[PBEsol] ordered Al0.2Sc0.8N (R-3m): volume = 11 Å^3/atom
[PBE] rutile TiO2, 5 GPa: lattice parameter a = 4.604 Å, unit cell dimension c = 2.958 Å, crystal density = 4.231 g/cm³, mean nearest-neighbour distance = 1.953 Å [measured: TiO2 (rutile, P42/mnm) at ambient pressure: a = 4.58 Å, density = 4.26 g/cm³ (white pigment)]
[PBEsol] ordered In0.75Al0.25P (R3m), biaxial ε_∥ = +2%, (0001) plane: strain perpendicular to the (0001) plane = -1.141 %
[LDA] ordered TiMoSe0.5Te3.5 (P3m1), biaxial ε_∥ = -2.4%, (0001) plane: calculated bandgap = 0.0 eV
[revTPSS] Ti2CuAl (Pmmm) (remark: doubtful: it includes the strain energy of another functional's geometry): ΔE_f = -0.2 eV/atom
[PBE0@PBE] ordered Ge1.5Si1.5N4 (C2), biaxial ε_∥ = +2%, (010) plane: calculated direct gap E_g,dir = 5.067 eV
[r2SCAN] FeMnP2Se6, two-dimensional (2D) nanosheet, in the MnFeP2S6 lattice: electron affinity = 3.9 eV
[PBE] Pb2ZrTiO6 (Amm2): ΔE_f = -2.4 eV/atom
[PBE] L12 MnPd3 (Pm-3m): magnetization M = 1.1 μB per atom
[GFN1-xTB (tight binding)] Si3CGe2 (P3m1), at 2 GPa: DOS within ~0.2 eV of E_F = 0.089 states/eV per atom
[r2SCAN] ordered Cd0.75Zn0.25S (Cm), uniaxial strain ε = -1.2% along [100]: volume = 24 Å^3/atom
[PBEsol] NiPdCoMn (Pmm2), biaxial ε_∥ = +4.5%, (001) plane: volume = 13 Å^3/atom
[revPBE] GaAlBaO3F2 (P-62c): calculated direct gap E_g,dir = 4.329 eV
[PET-MAD-S 1.6 (machine-learned potential)] InSbTe2 (I4/mcm): volume = 34 Å^3/atom
[r2SCAN] ordered Sc0.4In0.4Al0.2N (C2/m), uniaxial strain ε = -0.75% along [010] (remark: doubtful): reciprocal of the direction-averaged inverse hole effective mass = 0.732 m_0
[PBEsol] β-Si3N4, biaxial ε_∥ = +0.8%, (11-20) plane: calculated direct gap E_g,dir = 4.286 eV [measured: unstrained Si3N4 (c (cubic), Fd-3m): band gap = 4.8 eV]
[PBEsol] ordered Cd0.5Zn0.5S (R3m), in the CdZnSe2 lattice: lowest ω_opt(Γ) (< 0 if imaginary) = 61.60 1/cm
[PBE] La2SO6 (C2/c), +0.8% biaxial strain in the (010) plane: volume = 14 Å^3/atom
[GLLB-SC] BiTlCs2Br6 (Fm-3m): calculated direct gap E_g,dir = 3.044 eV
[HSE06@PBE] SnSi4C5 (P3m1), -0.75% biaxial strain in the (0001) plane: calculated direct gap E_g,dir = 3.374 eV
[r2SCAN] CdMgSSe (Pmm2): reciprocal of the direction-averaged inverse hole effective mass = 0.475 m_0
[LDA] tetragonal Ni3Ta: DOS within ~0.2 eV of E_F = 0.384 states/eV per atom, average Fermi velocity = 4.303 10⁵ m/s
[PBE] NbVO4 (P2_1/c), moments aligned ferromagnetically: lattice parameter a = 5.590 Å, lattice constant b = 4.743 Å, unit cell dimension c = 5.604 Å, crystal density = 5.151 g/cm³, mean nearest-neighbour distance = 1.997 Å, conventional unit cell angle β = 115.6 deg
[HSE06] perovskite KNiF3 (Pm-3m), -0.8% biaxial strain in the (001) plane (remark: doubtful): calculated bandgap = 0.0 eV [measured: unstrained KNiF3 (cubic perovskite, Pm-3m): band gap = 6.2 eV (approximate value)]